r²SCAN+rVV10 predicts that amorphous In32Sn28Zn20Zr20 oxide (remark: a learned potential made the glass) has an amorphous limit of thermal conductivity (Cahill–Pohl) at room temperature of 0.95 W m⁻¹ K⁻¹, a κ_min (Cahill-Pohl, high-T limit) of 1.1 W m⁻¹ K⁻¹, a longitudinal acoustic velocity of 5.16 km/s and a transverse acoustic velocity of 2.68 km/s.
r²SCAN+rVV10 predicts that amorphous Zn52Ge29In19 oxide (remark: a learned potential made the glass) has a density of 5.477 g/cm^3, an E of 91.530 GPa, a mean number of nearest neighbours around a cation of 4.616, an average bond length of 1.979 Å and a formation energy of -1.686 eV per atom.
r²SCAN+rVV10 predicts that amorphous S0.77As0.23 (remark: a learned potential made the glass) has a density of 2.61 g/cm^3.
r²SCAN+rVV10 predicts that amorphous Hf71Al29 oxynitride with 49% N (remark: a learned potential made the glass; this method failed its lab check; its conductivities tend to be low) has a 100 K thermal conductivity by the Allen-Feldman (AF) method of 0.358 W m⁻¹ K⁻¹, a 150 K thermal conductivity by the Allen-Feldman (AF) method of 0.501 W m⁻¹ K⁻¹, a 200 K thermal conductivity by the Allen-Feldman (AF) method of 0.619 W m⁻¹ K⁻¹, a 250 K thermal conductivity by the Allen-Feldman (AF) method of 0.710 W m⁻¹ K⁻¹, a 400 K thermal conductivity by the Allen-Feldman (AF) method of 0.866 W m⁻¹ K⁻¹ and a 500 K thermal conductivity by the Allen-Feldman (AF) method of 0.917 W m⁻¹ K⁻¹.
HSE06 hybrid DFT predicts that amorphous Si0.5Al0.32Mg0.18O1.66 (remark: a learned potential made the glass) has a calculated Eg (with band tails) of 5.511 eV.
HSE06 hybrid DFT gives C at an interstitial site in amorphous O-La-Si (18.2 at.% La and 18.2 at.% Si, balance O) (remark: this method missed its lab check; a learned potential made the glass) a 1σ site-to-site variation in the vertical trap level above EV, charge state change +3 to +4 of 1.40 eV, a 1σ site-to-site variation in the vertical trap level above EV, charge state change +3 to +2 of 0.98 eV, a 1σ site-to-site variation in the vertical trap level above EV, charge state change +2 to +1 of 0.57 eV, a 1σ site-to-site variation in the vertical trap level above EV, charge state change +1 to +2 of 0.70 eV, a 1σ site-to-site variation in the vertical trap level above EV, charge state change +1 to 0 of 0.49 eV and a 1σ site-to-site variation in the vertical trap level above EV, charge state change 0 to +1 of 1.04 eV.
HSE06 hybrid DFT predicts that N-site Cl in amorphous Si-N-O (40 at.% N and 20 at.% O, balance Si) (remark: this method missed its lab check in oxides; a learned potential made the glass; only 3 of 6 sites gave a value) has a 1σ site-to-site variation in the vertical trap level above EV, charge state change -1 to 0 of 0.57 eV.
a learned potential gives amorphous Se0.374As0.36Ge0.16Te0.106 a density of 4.456 g/cm^3, a number of atoms per unit volume of 32.869 atoms/nm³ and a MCN of 2.702.